First-principles data

Compound, Space group, Method, Volume-normalised absorption cross-section of a small spherical particle in water over 400–700 nm [μm²/μm³], Volume-normalised absorption cross-section of a small spherical particle in water over 700–1350 nm [μm²/μm³]
BaNiSn, "Pnma, #62", r²SCAN, 24, 9.1